First-principles data

1. otherwise H-covered Si(001)-2×1, band of the Ge-H stretch of GeH bonded to Ge and two Si (one mode per cell) at the reacting site after the step SnH4(g) → SnH3* + H* (at the two atoms of one dimer (bare Ge and bare Ge)), 2.4 nm² cell: DFT-PBEsol (remark: not checked against measurements; the product may have lower forms) per-cell infrared absorption intensity for light polarized normal to the surface 17 km/mol
2. α-cristobalite SiO2(101) with 4.9 single silanols per nm², band of the Si-O stretch of OH bonded to Si (mixed with the bend of OH bonded to Si; motion of the slab's own bonds; 3 modes per cell) at the reacting site before the step O-H* + Mo(NtBu)2(NMe2)2 → O-Mo(NtBu)2(NMe2)* + HNMe2, 1.6 nm² cell: r2SCAN+rVV10 (remark: not checked against measurements) per-cell infrared absorption intensity for light polarized normal to the surface 410 km/mol